Computed values

Formula  Case  Theory  Result
reactant complex of the gas-phase oxidative addition Ir(hfac)(CO) + CH3CH2I → Ir(C2H5)(hfac)I(CO)  singlet; hfac: hexafluoroacetylacetonate  ωB97X-D3(BJ)  C-I bond length (bond that breaks during the reaction) 2.13 Å; Mayer bond order of the C–I bond broken in the reaction 0.99; Ir-C bond distance (bond that forms during the reaction) 3.61 Å; Mayer bond order (MBO) of the Ir–C bond created during the reaction 0.00; Ir-I bond distance (bond that forms during the reaction) 2.55 Å; Mayer bond order (MBO) of the Ir–I bond created during the reaction 0.70
entrance-channel complex of the gas-phase Ru(CH2CHCH2)2 + CH3CH2I → Ru(CH2CHCH2)2(C2H5)I oxidative addition  S = 0  ωB97X-D3(BJ)  C-I bond length (bond that breaks during the reaction) 2.13 Å; Mayer bond order of the C–I bond broken in the reaction 1.00; Ru-C bond distance (bond that forms during the reaction) 3.83 Å; Mayer bond order (MBO) of the Ru–C bond created during the reaction 0.00; Ru-I bond distance (bond that forms during the reaction) 2.66 Å; Mayer bond order (MBO) of the Ru–I bond created during the reaction 0.51
gas-phase oxidative addition Rh(acac)(cod) + CH3CH2I -> Rh(C2H5)(acac)(cod)I (acac = acetylacetonate, cod = 1,5-cyclooctadiene)  acac: acetylacetonate, cod: 1,5-cyclooctadiene  ωB97X-D3(BJ)  internuclear distance R(C-I) of the ruptured bond in the reaction product 3.20 Å; Mayer bond order of the broken C-I bond in the product 0.00; r(Rh–C) for the bond formed in the product 2.04 Å; Mayer's bond order for the new rhodium-carbon bond in the reaction product 0.98; r(Rh–I) for the bond formed in the product 2.63 Å; Mayer's bond order for the new rhodium-iodine bond in the reaction product 0.98